DFT results

1. BaPt4Ge4 in No. 87: r²SCAN colour CIELAB (L*) 76, colour CIELAB (a*) -3, colour CIELAB (b*) -1, colour CIELAB (C*) 3
2. La4Bi2SbTe in No. 10: r²SCAN+rVV10 (remark: metallic, and in good metals electrons carry most of the heat) bulk over shear modulus 1.78, longitudinal sound speed 3.70 km/s, transverse sound speed 2.10 km/s, mean sound speed 2.33 km/s, Debye temperature 212 K, minimum lattice thermal conductivity 0.41 W/(m K)
3. Mg2Au3Zn2 in No. 65: r²SCAN nearest neighbours (Zn–Zn) 2.55 Å, nearest neighbours (Au–Zn) 2.70 Å, nearest neighbours (Mg–Au) 2.83 Å
4. NaAlTa(PO4)3 in No. 161: r²SCAN mean Bader basin volume (Na) 9.5 Å³, mean Bader basin volume (Al) 3.2 Å³, mean Bader basin volume (Ta) 8.8 Å³, mean Bader basin volume (P) 2.8 Å³, mean Bader basin volume (O) 16.2 Å³
5. CaPdAs2 in No. 63: r²SCAN formation energy -0.79 eV/atom
6. Ra2MgPtO6 in Fm-3m: r²SCAN Curie temperature 278 K, mean field temperature 353 K, Curie Weiss temperature 353 K, magnon bandwidth 126 meV
7. ZrInGa2 in No. 123: r²SCAN (remark: elastically unstable) elastic constant (C11) 109 GPa, elastic constant (C12) 112 GPa, elastic constant (C13) 64.3 GPa, elastic constant (C33) 161 GPa, elastic constant (C44) 38.4 GPa, elastic constant (C66) 36.3 GPa
8. C7H14CdN2O11P2 in No. 2: HSE calculated band gap 3.75 eV
9. K2Ag2UTe4 in No. 12: r²SCAN+rVV10 nearest neighbours (Ag–Te) 2.80 Å, nearest neighbours (U–Te) 3.08 Å, nearest neighbours (K–Te) 3.50 Å
10. SrNiPd2Ga4 in No. 166: r²SCAN volume 17.9 Å³/atom
11. La4Ga2O in No. 139: r²SCAN elastic constant (C11) 123 GPa, elastic constant (C12) 37.8 GPa, elastic constant (C13) 38.4 GPa, elastic constant (C33) 74.5 GPa, elastic constant (C44) 16.0 GPa, elastic constant (C66) 35.2 GPa
12. SrLa2SnN in P4/mmm: r²SCAN+rVV10 reflectance (450 nm) 45 %, reflectance (550 nm) 38 %, reflectance (633 nm) 37 %, reflectance (650 nm) 37 %
13. C8H11NO7 in No. 2: r²SCAN+rVV10 electron effective mass 3.70 m_e
14. Ti5Ge in No. 65: r²SCAN magnetic moment 0.00 μB/atom
15. La3CuGe in No. 12: r²SCAN nearest neighbours (Cu–Cu) 2.60 Å, nearest neighbours (La–Cu) 2.85 Å, nearest neighbours (La–Ge) 3.14 Å, nearest neighbours (La–La) 3.18 Å
16. Gd2Ag2TeSe3 in No. 8: r²SCAN+rVV10 calculated band gap 1.10 eV